Simulation summary

1. O monovacancy with additional H and F near the interface of amorphous InGaZnO4 capped with amorphous SiO2 (model 2), 0.5 Å from interface 2 on the amorphous InGaZnO4 side: HISS (remark: one site in one model; the defect moves or rebonds away from this site; a lower structure may be missing; not checked against measurements) passivation reaction energy (negative if exothermic) exchanging atoms with H2 molecules and F2 molecules, Fermi level at mid-gap of amorphous InGaZnO4 -4.69 eV, passivation reaction energy (negative if exothermic) from HF (Fermi level at mid-gap of amorphous InGaZnO4) -1.65 eV
2. O vacancy decorated with H and F near the interface of amorphous Al2O3 on amorphous InGaZnO4, 0.2 Å from interface 1 on the amorphous InGaZnO4 side: DFT-r2SCAN (remark: one site in one model; a lower structure may be missing; not checked against measurements) passivation reaction energy (negative if exothermic) exchanging atoms with H2 molecules and F2 molecules, Fermi level at mid-gap of amorphous InGaZnO4 -5.07 eV, passivation reaction energy (negative if exothermic) from HF (Fermi level at mid-gap of amorphous InGaZnO4) -2.25 eV